First-principles data

Crystal, Space group, Case, Functional, Remark, Vacuum work function [eV], lab value
Pd, -, "(001)-oriented film, slab thickness of about 10 Å", PBEsol, -, 5.19, -
TiV3Al2C2, P3m1, "(11-20) surface, 7.3 Å film", revPBE, -, 3.16, -
gamma-MoC, -, "(11-20)-oriented surface, 7.3 Å thick film", LDA, -, 4.57, MoC (phase not stated): work function 3.8 eV
Sn6CuAu5, "P-3m1, #164", "(10-10)-oriented surface, 3.7 Å thick film", PBEsol, -, 4.40, -
AlCuRu2, "Pmn21, #31", "(1 0 0)-oriented surface, 4.3 Å thick film", PBE, -, 4.84, -
rock salt YSb, "Fm-3m, #225", "(0 0 1)-oriented surface, 18.6 Å thick film", revPBE, -, 4.03, -
Nb2Ta2HfC5, "Cm, #8", "(0 1 0)-oriented surface, 4.5 Å thick film", PBE, -, 3.34, -
theta-Al2Cu, I4/mcm, "(100) surface, 6.0 Å film", r²SCAN, -, 4.61, -
NiFeMn, "P3m1, #156", "(11-20)-oriented surface, 3.6 Å thick film", PBE, doubtful, 4.44, -
ε-TaN, "P-62m, #189", "(10-10)-oriented surface, 16.5 Å thick film", PBEsol, -, 4.44, "TaN (phase not stated): work function 4.3 eV (film, approximate, gate metal)"
SiC, "P3m1, #156", "(11-20)-oriented surface, 9.3 Å thick film", PBE, -, 4.77, "SiC (4H, P63mc): work function 4.5 eV"
TaGeSi, "P3212, #153", "(0001)-oriented surface, 11.1 Å thick film", PBEsol, -, 4.32, -
TaSn3Se8, P2/m, "sheet, 2 layers", r²SCAN+rVV10, -, 5.38, -
Ti, "Fm-3m, #225", "(0 0 1)-oriented surface, 8.1 Å thick film", PBEsol, -, 4.13, Ti (P63/mmc): work function 4.3 eV (approximate value)
NiPd, "R-3m, #166", "(11-20)-oriented surface, 9.4 Å thick film", PBEsol, -, 4.46, -
D022 Al3Ta, -, "(1 0 0)-oriented surface, 5.8 Å thick film", PBE, -, 4.38, "Al3Ta (phase not stated): work function 3 eV (1500 K, approximate)"
L12 Ni3Mn, "Pm-3m, #221", "(1 1 1)-oriented surface, 8.1 Å thick film", PBEsol, -, 4.95, -
MnSb, -, "(11-20) film, about 8 Å thick, with Ti for the outermost Mn", PBEsol, -, 4.15, -
IrCoAl2, Fm-3m, "(110) surface, 6.2 Å film", RPBE, -, 4.65, -
NiRuGe2, "P21/m, #11", "(0 0 1)-oriented surface, 12.6 Å thick film", PBEsol, -, 4.57, -
WNbB2, "Amm2, #38", "(0 1 0)-oriented surface, 9.6 Å thick film", PBE, -, 4.38, -
Fe3Ni2, C2/m, "(100) surface, 11.3 Å film", LDA, "doubtful: the cells may differ in a second way, such as a distortion that only some of them made, so their differences needn't come from the stated change", 4.82, -
InScSb2Te6, -, "V_Te⁰ (site 3 of 6) in a sheet, 20-atom simulation cell", PBE, doubtful, 4.29, -
BaZn2As2, -, "(101) film, about 12 Å thick (on the ordered crystal's own axes), with Bi for the outermost As", PBE, -, 3.58, -
LaPd2Ge2, I4/mmm, "(100) surface, 8.7 Å film", r²SCAN, -, 4.00, -
ordered PdGe0.5Si0.5, "P21, #4", "(0 0 1)-oriented surface, 16.1 Å thick film", PBE, "doubtful: the cells may differ in a second way, such as a distortion that only some of them made, so their differences needn't come from the stated change", 4.58, -
MoTiN, "Imma, #74", "(1 1 0)-oriented surface, 7.4 Å thick film", PBEsol, -, 3.49, -
Ta2TiC3, Immm, "(001) surface, 18.7 Å film", LDA, -, 4.34, -
CrO2, -, "(100)-oriented film, about 9 Å thick, with sulfur in place of the outermost oxygen", PBE, -, 5.72, -
ZrSe2, -, "P substituting for Se in a sheet, 4.17% P", PBEsol, -, 6.03, -
anti-NiAs-type RhB, -, "(10-10)-oriented surface, 5.8 Å thick film", PBE, -, 4.41, -
Al2Ti, "I41/amd, #141", "(0 0 1)-oriented surface, 18.1 Å thick film", PBEsol, -, 4.33, -